* InGaZnO₄ in the amorphous phase, O atom (bonded to 1 Ga and 2 Zn at 1.84 to 1.98 Å), pristine structure from quench run 4: HSE06 on r²SCAN geometries (remark: such values missed their lab check; a learned potential made the glass) ¹⁷O quadrupole coupling constant (C_Q) 4.25 MHz
* In-Ga-O in the amorphous phase (In:Ga at. ratio 2:1), Ga atom (bonded to 4 O at 1.83 to 1.88 Å), pristine structure from quench run 1: r2SCAN meta-GGA (remark: such values missed their lab check; a learned potential made the glass; the sign means little, as η is near 1) ⁷¹Ga NMR quadrupolar coupling parameter C_Q -8.9 MHz, EFG asymmetry parameter η 0.90
* N_O defect in a-In-Ga-Zn-O with a cation ratio of In:Ga:Zn = 1:4:1, at an O site with original Ga–O bond lengths of 1.83, 1.92 and 2.15 Å: HSE06 hybrid DFT (remark: a learned potential made the glass; not checked against measurements, and a related check on crystals missed; a single hole may be bound too weakly; one site in one model; includes a lasting rearrangement of the glass) donor level (+/0) below E_c 0.89 eV, donor level (+/0) above E_v 2.10 eV
* zinc-blende GaP (F-43m), Cl on P's site, charge +2, no free-carrier scattering, 1e20 defects/cm³: HSE06 (partly with r²SCAN force constants) + T-matrix and Boltzmann transport (remark: the same calculation in r2SCAN missed its lab check on dopants that give free carriers; the defect's scattering is probably a little low) lattice thermal conductivity at 300 K with a boundary scattering length of 20 nm 6.21 W/m·K, lattice thermal conductivity at 300 K with a boundary scattering length of 100 nm 12.2 W/m·K, lattice thermal conductivity at 300 K with a boundary scattering length of 1000 nm 20.8 W/m·K